Simulation summary

r²SCAN run on As dangling bond (backed by two Ga) with S in place of the As near the interface of Al2O3 on As-terminated GaAs(001), 0.7 Å deep in GaAs, interface 1, top As-terminated GaAs(001)/Al2O3 interface (remark: one site in one model; one charge is only metastable; the carrier is trapped on other atoms nearby; the same calculation in HSE06 missed its lab check) finished: +1/0 trap level above the GaAs valence band edge = -0.29 eV